| Crystal | Space group | System | Theory | Result |
|---|---|---|---|---|
| Ba2ZnSb2 | Ibam | (010) surface, ending in Ba over Sb | r2SCAN+rVV10 | surface relaxation Δz of the outer Ba atoms (relative to the slab center, outward positive) -0.05 Å |
| indium aluminum nitride InAl<sub>7</sub>N<sub>8</sub> | Cm, no. 8 | (021) face, outermost layer Al<sub>4</sub>N<sub>3</sub>, subsurface N, from the bulk band edges | r2SCAN | ionization energy 6.21 eV |
| SrCoGa | P4/nmm | - | r2SCAN+rVV10 | calculated energy gap 0.00 eV |
| cobalt aluminum boride Co<sub>2</sub>AlB<sub>2</sub> | Cmmm, no. 65 | (010) face, outermost layer half a plane of Al, subsurface Co | r2SCAN | work function φ 4.55 eV |